DFT results

1. Hf7 O16 Zr1 [No. 119], hole-type charge carriers: r2SCAN with spin–orbit coupling Seebeck coefficient S at T = 600 K and doping concentration 1e+18 cm⁻³ 863 uV/K, Seebeck coefficient S at T = 600 K and doping concentration 1e+19 cm⁻³ 665 uV/K, Seebeck coefficient S at T = 600 K and doping concentration 1e+20 cm⁻³ 466 uV/K, Seebeck coefficient S at T = 600 K and doping concentration 1e+21 cm⁻³ 270 uV/K